Formula & Space group & Theory & Result \\
\hline
KBaFe₂O₆ & R3̄m, no. 166 & r2SCAN+U & calculated minimum vertical gap between the valence and conduction bands 0.98 eV \\
PbThI₆ & P3̄1c, no. 163 & r2SCAN+rVV10 & ρ 5.48 g/cm3; energy above the convex hull of competing phases 5 meV per atom; E_coh per atom 3.42 eV per atom \\